With ωB97X-D3(BJ), we obtain for gaseous SbI (name: antimony monoiodide) a d(Sb–I) of 2.638 Å.